First-principles data

formula  symmetry  case  method  result
Ni7GaP2  I4/mmm  -  PBEsol  incompressibility 209 GPa
VTaHfSi6  P2  gallium atom occupying a silicon lattice site (Ga_Si) (next to 1 Hf, 5 Si, 1 Ta and 3 V), 1/24 substitution  r²SCAN  substitutional energy 0.39 eV